First-principles data

At2 Pb1 in P63mc
functional: rVV10
volume: 45.2 Å^3/atom

Hf2VN3 in P-3m1, (10-10) surface, 10.8 Å film
functional: DFT-HSE06
remark: doubtful: it includes the strain energy of another functional's geometry
surface energy: 2.31 J m-2

Hf12 S1 Te3 in P1
functional: SevenNet-l3i5 (machine-learned potential)
volume: 21.4 Å^3/atom

Mo2 S8 W1 Zr1 in P-6m2, chromium incorporated on the molybdenum sublattice, 1 in 6
functional: DFT-PBEsol
remark: doubtful: it includes the strain energy of another functional's geometry
ΔE_sub: 0.96 eV

Ti3TaC2 in P63/mmc, neutral Ti-on-Ta antisite, 48-atom cell
functional: MS-PBEl
density of states within about 0.4 eV of the Fermi energy: 0.594 states/eV per atom

Ag2 In5 Sr1 (100) surface in Immm, 11.0 Å film
functional: BEEF-vdW
remark: doubtful: it includes the strain energy of another functional's geometry
surface energy: 0.47 J m-2

Ta3V3CrGa in R3
functional: DFT-PBEsol
volume: 14.7 Å^3/atom

Al16 Rh7 Ti6 in Fm-3m
functional: DFT (LDA)
remark: doubtful: it includes the strain energy of another functional's geometry
heat of formation: -0.74 eV/atom

MgAu6Zn5 in C2/m, neutral N interstitial, 24-atom cell, from the pure elements
functional: DFT-PBEsol
formation enthalpy: 2.10 eV

Fe15Pd in Pm-3m, neutral Pd-on-Fe antisite (site 1 of 4), 32-atom cell
functional: DFT-PBEsol
density of states within about 0.4 eV of the Fermi energy: 0.959 states/eV per atom
spin polarization ratio near the Fermi energy: 4.16 %
M_tot per cell: 70.7 Bohr magnetons
maximum local spin moment: 2.512 Bohr magnetons

K1 Ni2 P2 Sb2 (100) surface in Immm, 15.7 Å film
functional: DFT (LDA)
vacuum work function: 4.11 eV

Ca2Pt4Ga3Al in P-4m2, neutral Pt vacancy (site 2 of 3), 30-atom cell
functional: DFT-PBEsol
density of states within about 0.4 eV of the Fermi energy: 0.448 states/eV per atom

PtPdTe2Se2 in Pc, P substituting for Te (next to 1 Pd, 2 Pt and 1 Se), 1 in 8
functional: SCAN+rVV10
remark: doubtful: it includes the strain energy of another functional's geometry
ΔE_sub: 0.16 eV

Ca4AuZn in P4/mmm, (101) surface, 10.5 Å film
functional: rev-vdW-DF2
remark: doubtful: it includes the strain energy of another functional's geometry
surface energy: 0.85 J m-2

K1 Li1 Na1 Ni1 O2 in I-4m2
functional: HISS
maximum local spin moment: 0.917 Bohr magnetons
mixing energy relative to KNa2NiO2 and KLi2NiO2 in the I4/mmm structure: 37.14 meV/atom

Ru3Co in P63/mmc, (0001) surface, 8.3 Å film
functional: MS0
vacuum work function: 5.12 eV

Ga1 Nb6 Pt1 in I4/mmm
functional: DFT-r2SCAN
unit-cell parameter a: 4.789 angstrom
c: 12.04 angstrom
ρ_calc: 9.888 g cm⁻³
mean NN distance: 2.804 angstrom
min. internuclear distance: 2.798 angstrom

Bi1 Ga1 Hf1 Pt2 Zr1 in I-4
functional: DFT-PBEsol
heat of formation: -0.85 eV/atom

C3 La2 Mo1 W1 (010) surface in Cm, 3.4 Å film
functional: rev-vdW-DF2
density of states within about 0.2 eV of the Fermi energy: 0.737 states/eV per atom

Hf3MnRu2 in P4/mmm
functional: PBEsol+DMFT
largest paramagnetic-state d-shell local moment at long times: 0.516 Bohr magnetons
maximum short-time (τ = 0) d-shell moment: 1.880 Bohr magnetons
m*/m_band: 1.403

Co3 Fe4 Pd1 (100) surface in I4/mmm, 3.8 Å film
functional: DFT-HSE06
remark: doubtful: it includes the strain energy of another functional's geometry
surface energy: 2.13 J m-2

In4GaAsSb4 in Imm2
functional: DFT-PBEsol
remark: without LO-TO splitting
highest optical phonon frequency at Γ: 205 cm⁻¹

Au3 Rb1 Si1 in R3, arsenic incorporated on the silicon sublattice, 1 in 7
functional: DFT-r2SCAN
ΔE_sub: 0.21 eV

F6 Ir1 Li1 (10-10) surface in R-3, 4.5 Å film
functional: DFT-HSE06
maximum local spin moment: 1.091 Bohr magnetons